| crystal | symmetry | functional | computed bandgap energy [eV] |
|---|---|---|---|
| La$_{3}$Hf$_{2}$O$_{4}$N$_{3}$ | Imm2, #44 | DFT-HSE06 | 2.9 |